Computed values

Compound & System & Theory & Remark & Gallium-71 quadrupolar coupling C_Q [MHz] & Electric field gradient asymmetry parameter \\
\hline
amorphous InGaZnO4 of low density (5.53 g/cm³) & Ga atom (bonded to 4 O at 1.83 Å), defect-free, quenched sample 8 & r2SCAN & such values missed their lab check; a learned potential made the glass & -12.1 & 0.76 \\